DFT results

With r2SCAN+rVV10, we obtain for HgSnSe (Cmme) a volume of 26.6 Å³/atom.

With r2SCAN meta-GGA, we obtain for Ni2Bi3 (R-3c) a bulk modulus of 83 GPa.

With HSE06 hybrid DFT, we obtain for chromium arsenate (CrAsO4) (Pnma) a calculated least direct gap of 4.38 eV and a calculated band gap with spin-orbit coupling of 4.30 eV.

Calculations on a neutral Cu vacancy in CuAl2S4 (Fd-3m) (Cu-rich) with r2SCAN meta-GGA yield a formation energy of 2.27 eV.

With HSE06 hybrid DFT, we obtain for Pb6Ta8O25 (C2) a volume of 15.0 Å³/atom.

Calculations on Zr3BN (Cmcm) with r2SCAN meta-GGA yield a shear modulus of 93 GPa and a Young's modulus of 236 GPa.

With r2SCAN meta-GGA, we obtain for Ru3Al2Ge4 (Cmcm) a shear modulus of 78 GPa and a Young's modulus of 204 GPa.

Calculations on the (1 1 0) facet of Zr4Cu3 (I4/mmm) with r2SCAN meta-GGA yield an adsorption energy of whole H2O in r2SCAN of -1.10 eV.

With r2SCAN meta-GGA, we obtain for Ra4CoO6 (R-3c) a formation energy of -2.17 eV/atom.

With r2SCAN meta-GGA, we obtain for NaSr2 (I4/mmm) a volume of 50.0 Å³/atom.

With the study of a defect in DD-RSH-CAM (with r2SCAN+rVV10's lattice and size correction), we obtain for a vacancy on the phosphorus sublattice in ordered InAs0.75P0.25 (Pmm2) a defect's donor level by DD-RSH-CAM, below the conduction-band bottom of 0.01 eV, a defect's acceptor level by DD-RSH-CAM, above the valence-band top of 0.69 eV and a defect's deepest level by DD-RSH-CAM, from the nearer band edge of 0.07 eV.

With r2SCAN meta-GGA, we obtain for Hf5Pb3B (P63/mcm) a volume of 20.5 Å³/atom.

Calculations on the (1 0 5) facet of Nb2Al3 (I4/mmm) with r2SCAN meta-GGA yield a work function of 4.33 eV.

Calculations on SrTm2O4 (Pnma) with r2SCAN meta-GGA yield a density of 8.32 g/cm³ and an energy above competing phases of -21 meV/atom.

Calculations on TiTa2Nb2 (C2/m) with r2SCAN meta-GGA yield a shear modulus of 40 GPa and a Young's modulus of 111 GPa.

Calculations on BaLa2Ru (R-3m) with r2SCAN meta-GGA yield a surface energy of the lowest termination of the easiest face of 0.39 J/m².

With r2SCAN meta-GGA, we obtain for ZrAuIn (F-43m) a formation energy of -0.61 eV/atom.

Calculations on Ca2MoO5 (C2) with HSE06 hybrid DFT yield a calculated band gap of 4.40 eV.

Calculations on LiSc3Pt4 (P4/mmm) with r2SCAN+rVV10 yield a formation energy of -1.17 eV/atom.

With r2SCAN meta-GGA, we obtain for SrMn4O8 (P21/c) (remark: the magnetic order is undecided) a largest atomic moment of 3.17 μB, a magnetisation of 0.23 T and a lead of parallel spins over the best other order of -33 meV per magnetic atom.

With r2SCAN meta-GGA, we obtain for a neutral vacancy on the aluminum sublattice in galaxite (manganese aluminate) (Al-rich limit) a formation energy of 7.79 eV.

Calculations on double perovskite barium nickel tungstate with r2SCAN+rVV10 yield a bulk modulus of 152 GPa.

With r2SCAN meta-GGA, we obtain for Y4IrCu3 (Im-3m) a formation energy of -0.41 eV/atom.

With r2SCAN meta-GGA, we obtain for the (0 4 1) facet of Zr2Ni3Ga5 (Cmc21) (treated as non-magnetic) a surface energy of 1.69 J/m2.